Calculated properties

When an Y-for-Si substitution (Y_Si) in tetragonal hafnium silicate (HfSiO₄) in I4₁/amd is calculated with r2SCAN with HSE06 band edges + a polaron self-interaction correction (remark: this method missed its lab check on levels), the zero-phonon energy for electron capture at a centre of charge 0 is 5.03 eV, the relaxation energy for electron capture in charge state 0 is 1.43 eV, the avg. phonon energy (e⁻ capture at q = 0) is 87 meV, the Huang–Rhys factor S (lower bound, electron capture, q = 0) is 16.4, the classical barrier for nonradiative electron capture in the 0 charge state is 2.25 eV and the PL FWHM (300 K, electron capture, initial charge 0) is 0.86 eV.
We ran DD-RSH-CAM on Zn on Al's site in GaAl7N8 in Cm (an ordered alloy, on the 2a site with 4 N neighbours at a mean 1.90 Å) (remark: a lower state may be missing; this method missed its lab check on levels) and found that its zero-phonon energy for electron capture at a centre of charge 0 is 4.58 eV, its relaxation energy for electron capture in charge state 0 is 0.85 eV, its avg. phonon energy (e⁻ capture at q = 0) is 70 meV, its Huang–Rhys factor S (lower bound, electron capture, q = 0) is 12.1, its classical barrier for nonradiative electron capture in the 0 charge state is 4.11 eV and its photoluminescence peak energy for radiative recombination of a conduction-band electron with the defect in charge state 0 is 3.74 eV.
When Si on O's site in bixbyite In2O3 in Ia-3 is calculated with r2SCAN with HSE06 band edges (remark: an unsure finite-size correction), the no-phonon line energy for hole trapping by the defect in charge state +4 is 1.71 eV, the Franck–Condon shift for hole capture at charge +4 is 1.07 eV and the PL FWHM (300 K, hole capture, initial charge +4) is 0.59 eV.
We ran HSE06 hybrid DFT on the Au interstitial (Auᵢ) in β-silicon nitride (remark: a lower state may be missing; a charge may not be stable; this method missed its lab check on levels) and found that its no-phonon line energy for hole trapping by the defect in charge state 0 is 3.30 eV, its Franck–Condon shift for hole capture at charge 0 is 0.88 eV, its average phonon energy for hole capture in charge state 0 is 73 meV, its lower bound on the electron–phonon coupling strength (Huang–Rhys S) for hole capture at defect charge 0 is 12.1, its classical activation energy for non-radiative capture of a hole by the defect with charge 0 is 1.66 eV and its luminescence band maximum for radiative capture of a hole by the defect with charge 0 is 2.42 eV.
We ran HSE06 hybrid DFT on an As-for-Pb substitution (As_Pb) in rhombohedral PZT 50/50 (Pb₂ZrTiO₆) in R3m (at the 3a Wyckoff position with 9 O nearest neighbours, average distance 2.77 Å) (remark: this method missed its lab check on levels) and found that its no-phonon line energy for hole trapping by the defect in charge state 0 is 3.25 eV, its Franck–Condon shift for hole capture at charge 0 is 0.74 eV, its average phonon energy for hole capture in charge state 0 is 80 meV, its classical activation energy for non-radiative capture of a hole by the defect with charge 0 is 2.13 eV, its luminescence band maximum for radiative capture of a hole by the defect with charge 0 is 2.51 eV and its PL FWHM (300 K, hole capture, initial charge 0) is 0.60 eV.
When the Cr interstitial (Crᵢ) in cubic ceria is calculated with HSE06 hybrid DFT (remark: a lower state may be missing; this method missed its lab check on levels), the zero-phonon energy for electron capture at a centre of charge +4 is 2.15 eV, the relaxation energy for electron capture in charge state +4 is 1.00 eV, the avg. phonon energy (e⁻ capture at q = +4) is 61 meV, the Huang–Rhys factor S (lower bound, electron capture, q = +4) is 16.5, the classical barrier for nonradiative electron capture in the +4 charge state is 0.33 eV and the photoluminescence peak energy for radiative recombination of a conduction-band electron with the defect in charge state +4 is 1.14 eV.
When a Mg-for-Si substitution (Mg_Si) in orthorhombic silicon carbodiimide nitride (Si₂CN₄) in Aea2 is calculated with r2SCAN with HSE06 band edges + a polaron self-interaction correction, the zero-phonon energy for electron capture at a centre of charge -1 is 3.43 eV, the relaxation energy for electron capture in charge state -1 is 0.75 eV, the avg. phonon energy (e⁻ capture at q = -1) is 92 meV, the Huang–Rhys factor S (lower bound, electron capture, q = -1) is 8.1, the classical barrier for nonradiative electron capture in the -1 charge state is 2.40 eV and the PL FWHM (300 K, electron capture, initial charge -1) is 0.64 eV.
When a Pd-for-Zn substitution (Pd_Zn) in wurtzite zinc oxide in P6₃mc is calculated with HSE06 hybrid DFT, the zero-phonon energy for electron capture at a centre of charge +1 is 1.34 eV, the relaxation energy for electron capture in charge state +1 is 0.77 eV, the avg. phonon energy (e⁻ capture at q = +1) is 65 meV, the Huang–Rhys factor S (lower bound, electron capture, q = +1) is 11.9 and the classical barrier for nonradiative electron capture in the +1 charge state is 0.10 eV.